Computed values

Task: estimate the r²SCAN, static, by perturbation theory result for Ba1 Hg1 S2 (space group Pmc2_1).
Answer: powder d_eff in the static limit 11.62 pm/V and largest static nonlinear optical coefficient d for parallel polarisations 18.80 pm/V

Task: estimate the r²SCAN, static, by perturbation theory result for F3 K1 Pb1 (space group R3c).
Answer: powder d_eff in the static limit 1.42 pm/V and static-limit second-order nonlinear coefficient d for identical polarisations at the optimum orientation 2.74 pm/V

Task: estimate the r²SCAN, static, by perturbation theory result for Mg1 O4 Rb2 Ti1 (space group Cc).
Answer: powder d_eff in the static limit 2.73 pm/V and largest static nonlinear optical coefficient d for parallel polarisations 4.09 pm/V

Task: estimate the r²SCAN, static, by perturbation theory result for Au2 Br1 Cl3 Zn1 (space group Ima2).
Answer: powder d_eff in the static limit 2.24 pm/V and static-limit second-order nonlinear coefficient d for identical polarisations at the optimum orientation 3.92 pm/V

Q: What does r²SCAN, static, by perturbation theory give for Cd1 Li2 Si1 Te4 (space group I-4)?
A: The powder d_eff in the static limit is 32.31 pm/V and the largest static nonlinear optical coefficient d for parallel polarisations is 44.14 pm/V.

Q: What does r²SCAN, static, by perturbation theory give for SnB2O3F2 (space group P31m)?
A: The powder d_eff in the static limit is 1.22 pm/V and the static-limit second-order nonlinear coefficient d for identical polarisations at the optimum orientation is 1.72 pm/V.

Q: What does r²SCAN, static, by perturbation theory give for Li1 O3 Te1 Tl1 (space group R3m)?
A: The powder d_eff in the static limit is 10.43 pm/V and the static-limit second-order nonlinear coefficient d for identical polarisations at the optimum orientation is 23.53 pm/V.

Q: What does r²SCAN, static, by perturbation theory give for Ca(IO3)(OH) (space group P1)?
A: The powder d_eff in the static limit is 4.58 pm/V and the largest static nonlinear optical coefficient d for parallel polarisations is 7.97 pm/V.

Q: What does r²SCAN, static, by perturbation theory give for C1 N1 Rb1 Se1 (space group Cm)?
A: The powder d_eff in the static limit is 2.63 pm/V and the static-limit second-order nonlinear coefficient d for identical polarisations at the optimum orientation is 5.62 pm/V.

Task: estimate the r²SCAN, static, by perturbation theory result for C5 O15 Pb4 Sn1 (space group P1).
Answer: powder d_eff in the static limit 5.78 pm/V and static-limit second-order nonlinear coefficient d for identical polarisations at the optimum orientation 8.74 pm/V

Q: What does PBE, static, by perturbation theory give for Al1 P1 S2 Zn2 (space group R3m)?
A: The powder d_eff in the static limit is 11.50 pm/V and the largest static nonlinear optical coefficient d for parallel polarisations is 22.51 pm/V.

Task: estimate the r²SCAN, static, by perturbation theory result for O6 Pb2 W1 Zn1 (space group R3m).
Answer: powder d_eff in the static limit 6.72 pm/V and static-limit second-order nonlinear coefficient d for identical polarisations at the optimum orientation 9.42 pm/V